{"formula": "the gas-phase reaction Hf(MeCp)2(CH3)2 + SiH(NH2)3 → HfH(MeCp)2(CH3) + Si(CH3)(NH2)3", "case": "second reactant: a molecular model of a hydride on nitride; surface modeled: silicon nitride", "xc": "ωB97X-D3(BJ)", "distance between the newly bonded Hf and H atoms in the first product [Å]": 1.86, "MBO(Hf–H) for the new bond in the first product": 0.96, "Hirshfeld partial charge on the Hf atom of the first product [e]": 0.47, "distance between the newly bonded Si and C atoms in the second product [Å]": 1.87, "MBO of the newly formed Si–C bond in product 2": 1.12, "Hirshfeld atomic charge of Si in the second reaction product [e]": 0.45}